- MgBeCd4Se2Te4 [C2]: optB88-vdW (remark: doubtful: it includes the strain energy of another functional's geometry) formation energy referenced to the Imm2 phases of BeCd₂SeTe₂ and MgCd₂SeTe₂ -10.15 meV atom⁻¹